Calculated properties

* a-Si3N4 slab terminated by NH2 (4.3 nm⁻²) and NH (4.3 nm⁻²), reaction Mo(CO)6 → Mo(CO)5* + CO at a full inhibitor layer of octylphosphonic acid (bound by OctPO3H2 + NH2* → PC8H18O3* + NH3; 4.3 per nm²), less one molecule per cell,, surface cell area 1.16 nm², p = 10 Pa: transition-state theory on r²SCAN+rVV10 (remark: not checked against measurements; a structure isn't fully relaxed; from a constrained structure, not a true saddle; its edge-sharing tetrahedra may be unusually reactive; one patch of a glass that a learned potential made; the final products' energy is unknown; the reference layer relaxed to a lower form; the slab has a lower form; with estimated vibrations) log10 of the net turnover frequency in s⁻¹ at 150 °C, neglecting competing reactions -63.4, log10 of the net turnover frequency in s⁻¹ at 250 °C, neglecting competing reactions -51.4, log10 of the net turnover frequency in s⁻¹ at 350 °C, neglecting competing reactions -43.1
* Ru(0001) with a (2×2) overlayer of 0.25 ML O in hcp hollow sites, reaction Ru(tmm)(CO)3 → C7H5O3Ru* + H* (by C-H scission, on the surface's metal atoms; Ru(tmm)(CO)3 = tricarbonyl(trimethylenemethane)ruthenium) at a full inhibitor layer of aniline (bound by aniline → C6H6N* + ½ H2; 4.0 per nm²), surface cell area 1.76 nm², p = 10 Pa: transition-state theory on optB88-vdW//r²SCAN+rVV10 (remark: not checked against measurements; an unconfirmed saddle; includes a rearrangement of the surface; the inhibitors move aside, over an unknown barrier; with estimated vibrations) activation energy for reaction out of the adsorbed state from the Arrhenius equation at 250 °C 1.85 eV, log k (base 10, k in s⁻¹) for the surface reaction from the adsorbed state at 250 °C -6.9, log10 of the backward rate constant (s⁻¹) at 250 °C 12.2, log10 of the reaction probability per impingement at T = 250 °C -19.5